Te replacing O (Te<sub>O</sub>) in wurtzite zinc(II) oxide (P6<sub>3</sub>mc, no. 186) (net magnetization 0 μB (q = +2), 1 μB (q = +1)) was studied in HISS + one-dimensional multiphonon theory with HSE06 coupling (remark: a lower electronic state was found; one vibration describes it poorly; the carrier changes its orbital on the way; other routes probably dominate; such values missed their lab check badly, and real capture can be far faster), where its direct multiphonon capture cross-section at 300 K (electron capture at charge +2) equals 1.2e-15 cm².
Ta replacing Zr (Ta<sub>Zr</sub>) in m-zirconium dioxide (net magnetization 0 μB (q = +1), 1 μB (q = 0)) was studied in HISS (remark: the host also self-traps holes; such values missed their lab check), where its emission width at 0 K (hole capture at charge 0) equals 0.60 eV.
A C atom (bonded to H, 2 C and Mg; C-C 1.37 to 1.48 Å, C-Mg 2.34 Å) of intact adsorbed MgCp2 on dried amorphous SiO<sub>2</sub> surface with strained, exposed Si and a free OH density of 1.4 nm⁻² (θ = 0.69 nm⁻²) was studied in r2SCAN on r2SCAN+rVV10 geometries (remark: one small patch, and a learned potential made the glass; the surface is metastable, as it has a lower form; partly dissociated, with a bond stretched by over 18%; at best metastable, as a reacted form is lower; less sure, as electrons probably drifted into a level that the hole pulls down), where its Bader charge of C (with the core hole, counting its charge) equals -1.32 e and its adsorbate's gain of Bader electrons with the core hole (which overstates the charge transfer) equals 0.12.
Within r2SCAN+rVV10, diamond(100)-(2×1), with one H on each dimer atom, after replacing 11.9 H per nm² by Cl (A = 1.01 nm² per surface cell) (remark: this method missed its lab check on level shifts) is found to have a highest occupied level of the slab's upper half (relative to vacuum) of -5.87 eV and a lowest unoccupied level of the slab's upper half (relative to vacuum) of -1.81 eV.
gaseous MeCH=NH (name: ethanimine) was studied in G0W0@ωB97X-D3(BJ)//ωB97X-D3(BJ), where its binding energy of occupied level 1 (counted from the highest, with levels of like energy grouped) equals 10.4 eV, its binding energy of occupied level 2 (counted from the highest, with levels of like energy grouped) equals 11.7 eV, its binding energy of occupied level 3 (counted from the highest, with levels of like energy grouped) equals 14.2 eV, its binding energy of occupied level 4 (counted from the highest, with levels of like energy grouped) equals 14.3 eV, its binding energy of occupied level 5 (counted from the highest, with levels of like energy grouped) equals 15.1 eV and its binding energy of occupied level 6 (counted from the highest, with levels of like energy grouped) equals 17.6 eV.
Within LDA, tetragonal (P42/nmc) Hf0.5Zr0.5O2 with Tb on 6.25% of the cation sites and compensating vacancies on 1.56% of the O sites (stress-free, one quasi-random Hf15Zr15Tb2O63 cell) (remark: the same calculation in r2SCAN+rVV10 missed its lab check) is found to have an energy relative to the polar Pca21 phase of 1.1 meV per formula unit.
Within r2SCAN+rVV10, a gain peak (mostly the rock of CH3 bonded to N; the highest in wavenumber of 4 such) in the infrared difference spectrum (after less before, reacting groups only, field normal to the surface, 20 cm-1 line width) of the step SiMe2(NMe2)2 → SiMe2(NMe2)* + NMe2* on bare α-Al2O3(0001) (1.4 nm² cell) (remark: not checked against measurements; other bonds also changed, which the equation doesn't show; the product may have lower forms) is found to have an infrared intensity gained (per cell, as that of one line of the same height) of 27 km/mol.
An O atom (bonded to 1 In and 3 Zn at 1.93 to 2.22 Å) in amorphous oxide with a metal composition of In:Ga:Zn = 2:1:3 (pristine, quenched model 5) was studied in HSE06 on r2SCAN geometries (remark: such values missed their lab check; a learned potential made the glass), where its quadrupole coupling C_Q of ¹⁷O equals -1.72 MHz.
Within r2SCAN + harmonic transition-state theory, a Si dangling bond (backed by three Si, a centre of the Pb family) near the interface of SiO<sub>2</sub> on Si(001) (0.9 Å into the Si from interface 1, total charge 0, reaction: Si• + H2 → Si-H + H) (remark: one path at one site in one model; the released atom ends up bonded, not free; the products have a lower arrangement; only H's modes are counted; no tunnelling; the same calculation in HSE06 missed its lab check) is found to have a kinetic isotope effect on the reverse rate, hydrogen over deuterium (at 125 °C) of 4.5 and a kinetic isotope effect on the reverse rate, hydrogen over deuterium (at 400 °C) of 2.4.
The reaction Si-O + HCl → Si-Cl + H-O of one molecule with one Si-O bond in glassy La<sub>2</sub>Si<sub>2</sub>O<sub>7</sub> (at one Si–O bond, 1.61 Å long, picked to give a low transition state, the attacked Si bound to 4 O and the leaving O bound to 1 Si and 2 La at 99° and 109° to the bond, once reacted) was studied in r2SCAN+rVV10 (remark: a learned potential made the glass; other bonds change too; the molecule falls apart with no barrier; the attacked bond doesn't fully break), where its Bader charge of the attacked Si equals 3.18 e, its Bader charge of the leaving O equals -1.49 e, its Bader charge of the molecule's Cl equals -0.76 e and its Bader charge of the transferred H equals 0.67 e.
Within transition-state theory on RPBE//r2SCAN+rVV10, the reaction H* + H* → H2(g) (recombinative desorption) at two bonded surface atoms (Ga-H and N-H) on otherwise clean GaN(10-10) slab with a single Si atom in the nearest like top site that has no bond to the site (lateral cell area of 1.32 nm²) (remark: r2SCAN+rVV10 missed its lab check on barriers) is found to have a log10 of the rate constant of crossing the barrier in s⁻¹ (700 °C) of 1.5, a log10 of the rate constant of crossing the barrier in s⁻¹ (900 °C) of 3.6 and a log10 of the rate constant of crossing the barrier in s⁻¹ (1100 °C) of 5.0.
Within HSE06-D3(BJ)//r2SCAN+rVV10, the etch reaction MgCl2(s) + 2 PF3(g) → MgCl2(PF3)2(g) of MgCl<sub>2</sub> (bulk) (R-3m) (remark: only r2SCAN+rVV10 has a lab check's verdict) is found to have an overall reaction energy per atom removed of 2.08 eV.